formula & space group & case & theory & remark & result \\
\hline
NiIn$_{15}$Sb$_{8}$P$_{8}$ & C2, No. 5 & - & r²SCAN+rVV10 & - & shear elastic modulus 22 GPa; tensile modulus 59 GPa \\
NiIrSi & F-43m & - & OFR2 & - & formation energy from the elements -0.54 eV per atom \\
Co$_{2}$Sn$_{3}$S$_{3}$ & R$\bar{3}$, No. 148 & - & the study of doping limits (r²SCAN, against HSE06's band edges) & - & n-type pinning energy below the CBM 0.099 eV; E$_{pin}$(p-type) − E$_{VBM}$ -0.66 eV \\
Sc$_{3}$RhO$_{6}$ & R$\bar{3}$, No. 148 & H interstitial ($\mathrm{H_{i}}$) & the study of a defect in DD-RSH-CAM (with r²SCAN's lattice and size correction) & - & DD-RSH-CAM donor transition level below the conduction band minimum 2.33 eV; DD-RSH-CAM acceptor ionisation energy of the defect, measured from the valence band edge 3.85 eV; DD-RSH-CAM depth of the defect's deepest level from the nearer band edge 2.33 eV; H⁺ interstitial formation energy for E$_{F}$ at the top of the valence band (DD-RSH-CAM, chemical potential set by H$_{2}$ gas) -1.41 eV \\
ScNbNi2Sn2 & R3m & - & DD-RSH-CAM with spin-orbit coupling & - & calculated E$_{g}$ 0.32 eV \\
orthorhombic stannous sulfide & Pnma, No. 62 & temperature: 300, carriers: holes, doping: 19 & DFT (r2SCAN) & - & hole mobility μ$_{h}$ at 300 K along the second-highest-mobility axis (AMSET) 132 cm²/(V s); POP share of the total hole scattering rate at 300 K (pure crystal) 90 %; 1/τ$_{POP}$ (holes, pure crystal, 300 K) 43.3 per ps; μ$_{p}$ from AMSET at 300 K and 10¹⁹ holes/cm³ 132 cm²/(V s); p-type conductivity at p = 10¹⁹ cm⁻³ and 300 K (AMSET) 211 S/cm; hole deformation potential Ξ$_{h}$ 5.0 eV \\
BaMg$_{2}$S$_{3}$ & Immm, No. 71 & - & DFT (r2SCAN) & - & formation energy from the elements -1.91 eV per atom \\
Dy$_{2}$SeS(01$\bar{1}$2) surface & R3m, No. 160 & - & DFT (r2SCAN) & - & γ$_{surf}$ 0.94 J/m² \\
TaTe$_{5}$ & Cmcm, No. 63 & - & rev-vdW-DF2 & - & volume per atom 30.8 Å3/atom \\
Heusler Ni$_{2}$ZrGa(110) surface & Fm$\bar{3}$m, No. 225 & slab: large & RPBE & - & NH$_{3}$ adsorption energy (RPBE) -0.90 eV \\
MgAl2O4 spinel & Fd-3m & (100) surface & band alignment in G0W0 (on r²SCAN's bands) & a learned potential puts a cut that couldn't be used 0.15 J/m² lower & ionisation potential of the most stable crystal face from one-shot GW 8.81 eV; electron affinity from one-shot GW -0.01 eV \\
Sc$_{16}$RuMo$_{7}$O$_{48}$ & Fmmm, No. 69 & - & hybrid DFT (HSE06) & - & calculated E$_{g}$ 1.30 eV \\